Computed values

compound  symmetry  system  functional  remark  result  experiment
Pb4Sn3Se7  R-3m, No. 166  +2% biaxial strain in the (0001) plane  r²SCAN  -  energy relative to the unstrained cell 5.185 meV/atom; mean in-plane stress, positive in tension 1.458 GPa  -
BaPd2Sb2  P4/mmm  -  rev-vdW-DF2  -  volume 26.5 Å³/atom  -
Zr6C5N  C2/m, No. 12  -  PET-OMat-S (machine-learned potential)  without LO-TO splitting  highest zone-center phonon frequency 635 cm-1  -
Mn2AsCl  P4mm, No. 99  -  RPBE  doubtful  density of states within about 0.4 eV of the Fermi level 0.283 states/eV per atom  -
LiBiI4  Imma, No. 74  -  r²SCAN+D3(BJ)  -  computed smallest direct gap 2.159 eV  -
LaPb3  Pm-3m  on the lattice of LaSn3  rev-vdW-DF2  doubtful  density of states within about 0.2 eV of the Fermi level 0.610 states/eV per atom; mean Fermi velocity 5.761 10⁵ m/s  -
Ru5Pt  P-6m2, No. 187  -  PET-OMAD-S (machine-learned potential)  -  bulk modulus 308 GPa  -
Rb2CrMnF10  Pmc21, No. 26  -  PBE+U  -  formation energy -2.83 eV/atom  -
LuTlTe2  I4/mcm, No. 140  -  PBEsol  -  lattice constant a 8.279 Å; lattice constant c 7.552 Å; density 8.143 g/cm³; mean distance to the nearest neighbour 3.071 Å  LuTlTe2 (α-NaFeO2 type, R-3m): density = 7.73 g/cm³ (X-ray density)
CoNiGe2Si2  R-3m  -  RPBE  -  density of states within about 0.2 eV of the Fermi level 0.261 states/eV per atom  -
cubic GaAs  -  -  PBE  -  shear modulus (Hill average) 40.52 GPa; Young's modulus (Hill average) 99.41 GPa; elastic constant C11 99.04 GPa; elastic constant C12 41.39 GPa; elastic constant C44 50.91 GPa; Poisson's ratio (Hill average) 0.227  shear modulus = 48.7 GPa, Young's modulus = 120.4 GPa (zincblende, isotropic polycrystal average), C11 = 119.1 GPa, C12 = 53.8 GPa (zincblende, 300 K, recommended value), C44 = 59.4 GPa (zinc blende), Poisson's ratio = 0.24
MgCd2SSe2  Imm2  -  PET-OMat-S (machine-learned potential)  -  volume 27.5 Å³/atom  -